[r²SCAN-D4/SMD//B3LYP-D4 with no outer waters] aqueous conversion of [Fe(C2H8N2)2(H2O)2]²⁺ (octahedral, quintet, ligand bound by 4 amine N) to [Fe(C2H8N2)2(H2O)2]²⁺ (octahedral, singlet, ligand bound by 4 amine N), ligand, in any protonation state: ethylenediamine (remark: not checked against measurements): ΔG° at 25 °C = 46.5 kJ/mol
[DFT-LDA] terbium-doped HfO2 in the polar Pca2_1 phase, Tb on 6.25% of cation sites with compensating V_O on 1.56% of O sites, σ = 0, one Hf30Tb2O63 SQS supercell, coherent polarization reversal with polar/spacer layer exchange (remark: not checked against measurements): energy of the polarization-reversed state with respect to the starting state, for a fixed dopant arrangement = 18.9 meV per formula unit, ½ΔP on switching, c-axis component = 51.4 μC/cm²
[r²SCAN-D4/SMD//B3LYP-D4] solution-phase oxidation by HO2⁻ of the Ge–Sn linkage in GeF3–SnH3 (a cluster mimicking GeSn, with water as solvent), explicit solvation by 3 extra waters, 1 molar etchant, oxidation in more than one elementary step (remark: this method missed its lab check): Gibbs energy of the fourth intermediate relative to the separated reactants (with the bond broken and nothing in its place, 25 °C) = -41.5 kJ/mol, Gibbs energy of the fifth transition state relative to the separated reactants (Ge-O forms, O-O breaks and H transfer, 25 °C) = -22.1 kJ/mol, product-complex free energy at 25 °C, referenced to the free reactants = -421.5 kJ/mol
[DD-PBE0] F on O's site in amorphous In-Ga-Zn oxide (In:Ga:Zn = 1:1:4), at an O site originally bonded to Ga at 1.82 Å, Zn at 1.90 Å, Zn at 1.94 Å (remark: a learned potential made the glass; not checked against measurements; one site in one model; one of its charges may have a lower form): (1+/1-) level's depth below the conduction band minimum = -0.09 eV